crystal, functional, net magnetization [μB/atom]
hexagonal Pd2Ge, DFT (r2SCAN), 0.00